DFT results

orthorhombic HfTiBi (#62), neutral Bi antisite on the Hf site, 24 atoms/cell by HISS → density of states within about 0.4 eV of the Fermi energy 0.460 states/eV per atom
CuO (P42/mmc), Sn substituting for Cu, 1 in 16 by OFR2 → density of states within about 0.4 eV of the Fermi energy 0.571 states/eV per atom
cubic NbWMo2 (#216), Zr-on-W substitution, substitution level 1/8 by PBEsol → density of states within about 0.4 eV of the Fermi energy 0.535 states/eV per atom
monoclinic Ca4IrCu(001) surface (#15), 10.6-Å-thick slab by r²SCAN → density of states within about 0.2 eV of the Fermi energy 0.622 states/eV per atom
hexagonal Pd5Al3 (#193), neutral Xe interstitial, 32-atom host supercell, Al-rich regime by PET-OMAD-S (machine-learned potential) → E_form 6.36 eV
delafossite YCuO2 (R-3m), Nb substituting for Cu, 25% Nb by r²SCAN → lattice constant a 3.554 Å, lattice constant c 17.27 Å
tetragonal ordered In0.8Al0.2Sb (#82), Cd-on-Al substitution, substitution level 1/4 by PET-OMat-S (machine-learned potential) → substitution energy E_sub 0.41 eV
monoclinic Ti2Sn3S4Se6 (#8), 2D slab, number of layers: 1 by PET-OMat-S+D3(BJ) (machine-learned potential) → cleaving energy 0.38 J m⁻²
triclinic Ba3MgAg3 (#2), neutral missing Mg atom, vs. pure elements, 28 atoms/cell by HSE06 (remark: doubtful: it includes the strain energy of another functional's geometry) → E_form 0.62 eV
monoclinic ordered SrS0.8Se0.2(100) surface (#12), 12.3-Å-thick slab by MACE-MPA-0 (machine-learned potential) → surface energy γ 1.04 J m⁻²
tetragonal ScNiCu (#107) by LDA → calculated energy band gap 0.00 eV
WPd5Cu4 (P4/mmm), (110) surface, 7.9 Å film by r²SCAN → work function Φ 4.84 eV